HSE06 predicts that Mg3Cd3S4Se2 [P3m1, No. 156] (biaxially strained by +1.5% in the (0001) plane) has an effective mass of electrons of 0.21 mₑ. rVV10 gives C22H24S2 [P-1] (remark: doubtful) an effective mass of electrons of 3.55 mₑ. GGA-PBEsol gives Al2TaNbO8 [Pnc2] (at 12 GPa) an effective mass of electrons of 0.93 mₑ. r²SCAN+D3(BJ) predicts that In4SeS3 [Cm] has an effective mass of electrons of 0.15 mₑ. LDA predicts that SiH4 [I-43m, No. 217] (ε_biax = -2.4% in the (111) plane, all other strains zero) (remark: doubtful) has an effective mass of electrons of 0.68 mₑ. r²SCAN predicts that RbAg2AuS2 [C2/c, No. 15] has an effective mass of electrons of 0.43 mₑ. HSE06 gives BeCd3SeTe3 [Amm2] an effective mass of electrons of 0.13 mₑ. r²SCAN+D3(BJ) gives As [R-3m, No. 166] an effective mass of electrons of 0.40 mₑ. LDA predicts that BaCu2O2 [I4_1/amd, No. 141] has an effective mass of electrons of 0.34 mₑ. HSE06 predicts that La2TaNbO8 [C2, No. 5] (remark: doubtful) has an effective mass of electrons of 1.14 mₑ. LDA gives BeTe [F-43m, No. 216] (+2.4% [110] uniaxial strain) an effective mass of electrons of 0.35 mₑ. GGA-PBEsol predicts that MgZnO2 [Cm] (+0.8% biaxial strain in the (001) plane) has an effective mass of electrons of 0.26 mₑ. r²SCAN gives YGaN2 [C2/m] an effective mass of electrons of 0.44 mₑ. r²SCAN gives Na3TaF8 [C2/c, No. 15] (biaxially strained by -2% in the (100) plane) (remark: doubtful) an effective mass of electrons of 7.86 mₑ. optB88-vdW predicts that C3H6N10O3 [P1] (remark: doubtful) has an effective mass of electrons of 6.15 mₑ. HSE06 gives B8 BeSe an effective mass of electrons of 0.37 mₑ. r²SCAN gives Ca4Hf3O10 [I4/mmm, No. 139] an effective mass of electrons of 0.54 mₑ. r²SCAN+D3(BJ) gives C6H4FNO [P2_1, No. 4] (remark: doubtful) an effective mass of electrons of 2.86 mₑ. GGA-PBEsol predicts that CaGa4O7 [C2/c, No. 15] ([010] axis strained by +1.5%, remaining dimensions unchanged) has an effective mass of electrons of 0.35 mₑ. SG4 gives Yb2O2S [P-3m1] (remark: doubtful) an effective mass of electrons of 0.47 mₑ. vdW-DF2 gives C16H4Br4N4 [P-1, No. 2] (ε_biax = +3.6% in the (100) plane, all other strains zero) an effective mass of electrons of 3.46 mₑ. LDA gives CsAlAsH [P3m1, No. 156] (remark: doubtful) an effective mass of electrons of 0.19 mₑ. GGA-PBEsol gives Cs4MgCdSn2 [C2/m, No. 12] (remark: doubtful: the gap is so narrow that the bands may be inverted) an effective mass of electrons of 0.37 mₑ. MS0 predicts that LiNbRhTl [F-43m, No. 216] (remark: doubtful) has an effective mass of electrons of 0.75 mₑ. SCAN+rVV10 predicts that ordered Zn0.5Cd0.5Se2 [P2_1/c, No. 14] has an effective mass of electrons of 0.34 mₑ. GFN1-xTB (tight binding) gives ZrGeSi4N8 [I-4] an effective mass of electrons of 4.12 mₑ. r²SCAN predicts that SrTiPb2O6 [F-43m] has an effective mass of electrons of 0.36 mₑ. TM predicts that RbNaSc2S4 [P-6m2, No. 187] has an effective mass of electrons of 0.66 mₑ. mBEEF predicts that CsBe4P3 [P4/mmm] has an effective mass of electrons of 0.28 mₑ. r²SCAN predicts that BeK2SiTeSe3 [P1, No. 1] has an effective mass of electrons of 1.18 mₑ. mBJ predicts that InGaAl2BAs5 [Cm, No. 8] has an effective mass of electrons of 0.40 mₑ. rev-vdW-DF2 predicts that Mg2CdI6 [C2/m, No. 12] (at 8 GPa) has an effective mass of electrons of 0.43 mₑ.